## CCHCHCHCHC(a) → CCHCHCCHC(a) + H(a) on the Ru(10-11) facet
rev-vdW-DF2 results
transition-state C–H bond length for the bond being broken: 1.56 Å
imaginary frequency of the transition state (magnitude, rigid slab): 859 cm^-1
net atomic Bader charges summed over the adsorbate in the transition state: -1.41 e
zero-point energy contribution to the forward activation barrier: -0.12 eV

## surface reaction C₂H₂* + O* ⟶ CHC* + OH* on the Ir(111) slab
rev-vdW-DF2 results
transition-state C–H bond length for the bond being broken: 1.41 Å
H-O bond length in the transition state (forming bond): 1.24 Å
imaginary frequency of the transition state (magnitude, rigid slab): 1527 cm^-1
net atomic Bader charges summed over the adsorbate in the transition state: -0.89 e
zero-point energy contribution to the forward activation barrier: -0.15 eV

## the reaction CH* → C* + H* on Ru/Si-terminated CsCl-type RuSi(110)
rev-vdW-DF2 results
remark: the surface itself rearranges
transition-state C–H bond length for the bond being broken: 1.75 Å
imaginary frequency of the transition state (magnitude, rigid slab): 697 cm^-1
net atomic Bader charges summed over the adsorbate in the transition state: -1.14 e
zero-point energy contribution to the forward activation barrier: -0.13 eV

## surface reaction CH₂C(O)CC(CH)O* + O* ⟶ CH₂C(O)CC(C)O* + OH* on the Mo(110) slab
rev-vdW-DF2 results
transition-state C–H bond length for the bond being broken: 1.49 Å
H-O bond length in the transition state (forming bond): 1.20 Å
imaginary frequency of the transition state (magnitude, rigid slab): 1405 cm^-1
net atomic Bader charges summed over the adsorbate in the transition state: -3.43 e
zero-point energy contribution to the forward activation barrier: -0.06 eV